First-principles data

We ran DFT-HSE06 on a Hf atom (bonded to 7 O at 2.04 to 2.26 Å; 6.4 Å into the orthorhombic HfO2 from the interface) in a stack of orthorhombic-phase (100) HfO$_{2}$ on top of a-Al$_{2}$O$_{3}$ (remark: one small model of the interface) and found that its net charge on Hf from ground-state IAO population analysis is 1.55 e.